gaseous SeS2, name: selenium disulfide by binary-encounter-Bethe (BEB) theory on G0W0 levels//ωB97X-D3(BJ) (remark: this method missed its lab check; spin-contaminated) -> peak total electron-impact ionisation cross-section 12.1 Å²
water-phase oxidation of Si-Si in the silicon model cluster Si(SiH₃)₂F-SiH₃ by H₂O₂ with the F⁻ anion, 3 extra explicit H2O, preassociated etchant at 1 mol/L, multistep oxidation by r2SCAN-D4/SMD//B3LYP-D4 (remark: this method missed its lab check) -> G_rel of the reactant complex (RC) at 25 °C, with the infinitely separated reactants set to zero 4.5 kJ mol⁻¹, Gibbs free energy of the first transition state (Si-O bond formation and H transfer) relative to the separated reactants at 25 °C 22.3 kJ mol⁻¹, G_rel of the intermediate (adduct, 25 °C, separated reactants as reference) 19.2 kJ mol⁻¹, ΔG(TS2) vs. separated reactants (Si–O forming, Si–Si and O–O breaking, 2 H transfers, 25 °C) 10.7 kJ mol⁻¹, ΔG of the product complex vs. separated reactants (25 °C) -509.4 kJ mol⁻¹
InAs [F-43m], [111] compression with full transverse and shear relaxation by DFT (PBEsol) -> compressive true stress σ_true at 0.8% compressive strain 0.71 GPa, compressive true stress σ_true at 2% compressive strain 1.77 GPa, compressive true stress σ_true at 4% compressive strain 3.52 GPa, compressive true stress σ_true at 6% compressive strain 5.17 GPa, compressive true stress σ_true at 8% compressive strain 6.66 GPa, compressive true stress σ_true at 10% compressive strain 8.03 GPa
hexagonal La₂O₃ [P-3m1], F_O-N_O complex, charge -1, spin 1/2, on the O site with 6 La at a mean 2.73 Å and the O site with 4 La at a mean 2.39 Å, about Cs symmetry, nucleus: La with 1 N at 2.30 Å and 6 O at 2.38 to 2.83 Å, 6.69 Å from the atom with the most spin by r2SCAN on HSE06 geometries (remark: this charge is never the stable one; the defect's images may have set the spin's place) -> Voronoi spin population of the atom 0.013 electrons
CH2NH2 adsorbed on Al/Ru-terminated RuAl(110) by r2SCAN+rVV10//rev-vdW-DF2 (remark: the same calculation in rev-vdW-DF2 missed its lab check; the slab's lower magnetic state isn't used) -> formation energy E_f with respect to gaseous CH₄, NH₃ and H₂ 0.32 eV
amorphous indium gallium oxide with an atomic In:Ga ratio of 3:1, In atom (neighbours O at 2.07, 2.09, 2.11 and 2.12 Å; nearest metal In at 3.11 Å; 2.48 Å from the defect) at an O vacancy (charge +2; the missing O was bonded to 3 In; nearest metals In at 2.5 Å, In at 2.6 Å, In at 2.9 Å, Ga at 3.1 Å and In at 3.2 Å) by DFT (r2SCAN) (remark: not checked against measurements; a learned potential made the glass; includes a lasting rearrangement of the glass; without the cell's charged background, about 0.2 eV higher per unit of positive charge; with the core hole its sign may differ) -> initial-state contribution to the In 1s binding energy shift from the average over In atoms in the defect-free film 0.80 eV, initial-state chemical shift of the In 1s XPS binding energy from the same atom's defect-free value 0.52 eV
ferroelectric Pca2_1 Hf₀.₅Zr₀.₅O₂(001) film sandwiched between O-terminated RuO₂(100) electrodes under short-circuit conditions, 8 cation planes thick, ordered alloy, rutile RuO2 strained to fit the film, abrupt single-domain model, polarization counted from cubic fluorite, with 1/2 O added for each outermost cation at its top interface, polarized toward the top interface by RPBE on r2SCAN+rVV10 geometries (remark: not checked against measurements; sensitive to spin in the reference capacitor; the reference film became distorted at an interface) -> electron barrier shift ΔΦe at the upper interface (nonstoichiometric minus stoichiometric) 1.80 eV
polar orthorhombic (Pca21) HfO₂ with La on 3.12% of the cation sites and V on 3.12% of the cation sites, fully relaxed Hf₃₀LaVO₆₄ supercell, one special quasi-random structure by HSE06 on r2SCAN+rVV10 geometries (remark: not checked against measurements) -> calculated E_gap (counting any defect levels) 3.0 eV
rutile GeO2 [P42/mnm], N on O's site next to N on O's site, charge -1, spin 1/2, about C1 symmetry, nucleus: Ge with 5 O at 1.89 to 1.90 Å and 1 N at 1.92 Å, 1.92 Å from the atom with the most spin by r2SCAN on HSE06 geometries -> ⁷³Ge quadrupolar coupling constant -16.6 MHz, Voronoi spin population of the atom -0.007 electrons
CH₃OH* dissociating to CH₃* + OH* on Mo(110) carrying 2.3 preadsorbed (Cp) per square nanometre, simulation cell of 1.75 nm² in the surface plane by optB88-vdW//rev-vdW-DF2 (remark: the same calculation in rev-vdW-DF2 missed its lab check on clean surfaces' barriers; any barrier to entering the layer is left out) -> transition-state energy referenced to the vapour-phase reactant 0.12 eV
the gas-phase dissociative ionization e⁻ + MgCl(NEtMe) → Mg(NEtMe)⁺ (rearranged) + Cl + 2 e⁻ by CCSD(T)//ωB97X-D3(BJ) (remark: not checked against measurements) -> thermodynamic energy threshold E_thr at 0 K 11.49 eV
wurtzite AlN [P6₃mc], C_N-Zr_Al complex, charge -1, spin 1/2, about Cs symmetry, nucleus: Al with 4 N at 1.86 to 1.91 Å, 3.01 Å from the atom with the most spin by r2SCAN on HSE06 geometries -> aluminum-27 nuclear quadrupole coupling eQV_zz/h -2.07 MHz, Voronoi spin population of the atom 0.018 electrons
rutile SnO₂, Pt_Sn, charge +1, spin 1/2, about D2h symmetry, nucleus: O with 1 Pt at 1.94 Å and 2 Sn at 2.16 Å, 1.94 Å from the atom with the most spin, mean of 2 alike by PBEsol on HSE06 geometries -> ¹⁷O Fermi contact term -7.74 MHz, A_dip(¹⁷O) (A∥ = A_iso + 2A_dip) -26.9 MHz, ¹⁷O NQCC -5.82 MHz, Voronoi spin population of the atom 0.176 electrons
4H-SiC [P6₃mc], Ga_Si-Fᵢ complex, lowest-energy configuration for each charge state by hybrid DFT (HSE06) (remark: the pair may not be bound; not checked against measurements) -> relaxation volume in charge state -2 with the Fermi level at the valence band maximum 13.5 Å3, trace of the relaxation volume tensor for q = -2, EF at the CBM 12.8 Å3, ∂E^f/∂ε_biax, (001) plane, tensile ε > 0, q = -2, EF = VBM -286 meV/%, lowest slope of formation energy vs. tensile strain among defect orientations, uniaxial stress along [100], charge -2, Fermi level at the valence band maximum -123 meV/%, formation energy change per unit tensile strain under [100] uniaxial stress, highest value over orientations, q = -2, EF at the valence band maximum -109 meV/%
Sn/Ru(0001) (single adatom, B step, triangular microfacet) by transition-state theory on r2SCAN+rVV10 with PBEsol's prefactor (remark: this method missed its lab check on barriers; the program warned about an electronic state; the slab's magnetism may be an artefact; the prefactor is assumed, and may be tenfold off) -> step-down rate per path via exchange with a step-edge atom at 25 °C 3.2 s⁻¹, step-down rate per path via exchange with a step-edge atom at 100 °C 700 s⁻¹, step-down rate per path via exchange with a step-edge atom at 250 °C 330000 s⁻¹, step-down rate per path via exchange with a step-edge atom at 400 °C 9.9e+06 s⁻¹
amorphous gallium zinc oxide with an atomic Ga:Zn ratio of 1:5, O atom (bonded to 4 Zn; 3.10 Å from the defect) at an O vacancy (charge +2; the missing O was bonded to 4 Zn; nearest metals Zn at 2.3 Å, Zn at 2.4 Å, Zn at 2.6 Å, Zn at 3.3 Å and Zn at 3.4 Å) by DFT (r2SCAN) (remark: such values missed their lab check; a learned potential made the glass) -> ¹⁷O quadrupole coupling C_Q (eQV_zz/h) -1.29 MHz, asymmetry parameter of the nuclear quadrupole interaction 0.86
ZnSe [F-43m], Cu interstitial at the Se-core 30° Shockley partial dislocation, Burgers vector 1/6⟨112⟩, line direction ⟨110⟩, glide plane (111), lowest-energy core found, one defect per 16.0 Å of line by DFT (r2SCAN) -> nearest-neighbor distance of Cu at the dislocation core, charge state +1 2.25 angstrom, q_Löwdin(Cu) at the dislocation core, defect charge q = +1 0.46 e, distance r from the core center, most stable site, charge state +1 1.5 angstrom, Voronoi excess volume, before segregation, of its most favourable core site at charge +1 0.5 %
a C dangling bond (backed by three Si) with Sb in place of the C near the interface of SiO2 on the polar faces of 4H-SiC, 1.0 Å into the 4H-SiC from interface 2, the C face, (000-1), of 4H-SiC against SiO2 by HISS (remark: one site in one model; its depth differs with its charge; not checked against measurements) -> passivation reaction energy (negative if exothermic) exchanging atoms with rhombohedral Sb and graphite (Fermi level at mid-gap of 4H-SiC) 1.76 eV
bond scission in WO₂Cl₂* giving WOCl₂* + O* on Si-terminated tetragonal WSi₂(112) after adsorption of an additional 14.5 Si atoms nm⁻², simulation cell of 1.24 nm² in the surface plane by harmonic transition-state theory on optB88-vdW//rev-vdW-DF2 (remark: the same calculation in rev-vdW-DF2 missed its lab check on clean surfaces' barriers; the saddle has no imaginary mode on a rigid slab; the search may have missed a lower arrangement of the layer; the saddle is mainly another motion than the bond's breaking; may be too fast, as any rise to the separated fragments isn't counted) -> log10 of the fraction of gas-phase collisions with the surface that lead to reaction at 300 °C 0.0
a-InGaZnO (In:Ga:Zn = 2:3:1), In atom (bonded to 5 O; 3.93 Å from the defect) at interstitial H (charge -1; as a hydroxyl; nearest metals Ga at 2.4 Å, Ga at 2.5 Å, In at 2.6 Å, Ga at 2.8 Å and In at 3.2 Å) by DFT (r2SCAN) (remark: such values missed their lab check, which had only other elements; a learned potential made the glass; the structure isn't a minimum in HSE06; metals trap two of the electrons, and in HSE06 such forms are almost never as stable as charge +1) -> quadrupole coupling constant C_Q of ¹¹⁵In -211 MHz, asymmetry parameter of the nuclear quadrupole interaction 0.63
β-Si₃N₄(0001) surface terminated with 6.0 NH₂ and 6.0 NH per nm², band of the twist of NH2 bonded to Hf and Si (mixed with the N-N stretch of NH2 bonded to Hf and N; wag of NH2 bonded to Hf and N; the higher in wavenumber of 2 such; 2 modes per cell) at the reacting site after the step N-HfCl3* + N2H4 → N-HfCl2(NHNH2)* + HCl (earlier: HfCl4 binds at N-H and loses Cl as HCl), lateral cell size 1.5 nm² by rev-vdW-DF2 (remark: such values missed their lab check in r2SCAN+rVV10; the product may have lower forms) -> intensity-weighted mean harmonic frequency 1009 cm^-1
V_Ga near the Al₂O₃/GaN(0001) interface, Ga-face GaN(0001)/Al₂O₃, interface no. 1, 0.8 Å on the GaN side by DFT (r2SCAN) (remark: one site in one model; includes a wider rearrangement of the stack; the same calculation in HSE06 missed its lab check) -> energy of the -2/-3 transition level relative to the valence-band edge of GaN 1.67 eV
elementary step SiH₃CH₃(ads) → SiH₂CH₃(ads) + H(ads) on PF₃-precovered (2.9 nm⁻²) δ-Ni₂Si(100) with Ni termination, indexed in the b < a < c setting, simulation cell of 1.05 nm² in the surface plane by harmonic transition-state theory on rev-vdW-DF2 (remark: this method missed its lab check on clean surfaces' barriers; the layer rearranges into a higher form than its reference, and a lower one may exist) -> base-10 logarithm of the per-site reverse rate constant in s⁻¹ at 300 °C and unit coverages 7.0, log10 of the reactive sticking probability at 300 °C, assuming no blocking by the layer 0.0
interstitial C at the Σ9 (221)[1-10] symmetric tilt grain boundary in fluorite CoSi2, 1.27 nm² per solute atom by DFT (PBEsol) (remark: not checked against measurements; it's nearly two separate defects in one place) -> segregation energy from its most stable form, which pushes one Co off its site into an interstice, in bulk CoSi2 (negative if bound) (most stable site) -0.33 eV
single Co dopant replacing a host atom 4.1 Å under the Cu(111) surface by rev-vdW-DF2 -> Co height above the topmost atoms of the clean surface -4.14 angstrom, deviation of the cobalt atom from the regular lattice position 0.00 angstrom, Co–Cu nearest-neighbour distance 2.53 angstrom, net charge on cobalt (Bader partitioning) 0.03 e, maximal displacement magnitude among host atoms 0.02 angstrom
gaseous Mo(CO)5(OH2), name: aquapentacarbonylmolybdenum by G0W0@ωB97X-D3(BJ)//ωB97X-D3(BJ) (remark: not checked against measurements) -> binding energy of the occupied level numbered 13 from the HOMO, degenerate sets counted once 20.5 eV, binding energy of the occupied level numbered 14 from the HOMO, degenerate sets counted once 33.4 eV, binding energy of the occupied level numbered 15 from the HOMO, degenerate sets counted once 34.3 eV
Hf(NH)F₃ + H → Hf(NH)F₂ + HF reaction with all species adsorbed on Hf/N-terminated HfN(100) by r2SCAN+rVV10//rev-vdW-DF2 (remark: the same calculation in rev-vdW-DF2 missed its lab check; freeing the products takes more than this barrier; a much lower path may exist; no saddle, and the path may rise further; a reactant or product has no intact minimum) -> ΔE_max of the proposed path vs. separately adsorbed reactants 3.45 eV
acac adsorbed on Al/Cu-terminated η2-CuAl(001) (axes b < c < a), acac: acetylacetonate by optB88-vdW//rev-vdW-DF2 (remark: the same calculation in rev-vdW-DF2 missed its lab check) -> formation energy E_f with respect to gaseous CH₄, H₂O and H₂ 2.60 eV
Ge vacancy close to the interface of a Si₀.₅Ge₀.₅ epilayer pseudomorphically strained to Si(001), 7.7 Å from interface 1 into the Si₀.₅Ge₀.₅, site bonded to 3 Ge plus 1 Si, EF at Si₀.₅Ge₀.₅ valence-band top, chemical potential from Ge by DFT (r2SCAN) (remark: one site in one model; not checked against measurements) -> defect formation energy E_f for q = +1 3.20 eV
Rh₂Si [Pnma], Co₂Si structure with b < a < c, under uniaxial tensile stress in the [010] direction by DFT (r2SCAN) (remark: past the first instability in r2SCAN) -> true axial stress σt under 12.5% tensile strain 18.5 GPa, true axial stress σt under 15% tensile strain 20.2 GPa, true axial stress σt under 17.5% tensile strain 21.2 GPa, true axial stress σt under 18.2% tensile strain 21.2 GPa, true axial stress σt under 18.8% tensile strain 21.0 GPa, true axial stress σt under 19.4% tensile strain 20.8 GPa
clean monoclinic HfO₂(001), ordered monolayer of the carboxylic acid C12H25NO2 (R-COOH → RCOO* + H*, R = 11-aminoundecyl, H* on a surface anion), molecular coverage 2.53 nm⁻², 2 per periodic cell by rev-vdW-DF2 (remark: not checked against measurements; the surface may rebuild to a lower form; includes a rearrangement of the surface) -> SAM formation energy per molecule vs the unfunctionalized surface and gas-phase precursor (negative if exothermic) -3.42 eV, reaction energy per unit area relative to the uncoated surface and gas-phase molecules (negative = favorable) -8.6 eV/nm²
zincblende GaAs [F-43m], Ga_As-Mg_Ga complex, lowest-energy configuration for each charge state by hybrid DFT (HSE06) -> lowest principal elastic dipole moment at charge -1 and EF = Ev (positive sign: defect expands the lattice) -1.7 eV, middle principal elastic dipole moment at charge -1, Fermi level at VBM (sign convention: positive expands the crystal) 9.1 eV, P1 in the -1 charge state for EF = Ev (elastic dipole principal values ordered P1 ≥ P2 ≥ P3, positive for dilatation of the crystal) 9.1 eV